Calculated properties

Calculations on orthorhombic Ti3Ga in Cmcm (in the unit cell of Ti3Pb) with BEEF-vdW (remark: doubtful: the average over energy may be far from the value at the Fermi level itself, and can even change the other way) yield a density of states N(E) averaged over approximately EF ± 0.2 eV of 1.121 states/eV per atom.